DFT results

Calculations on triclinic LiCdInSe3 in P1 with LDA yield an average volume per atom of 25.7 Å³/atom.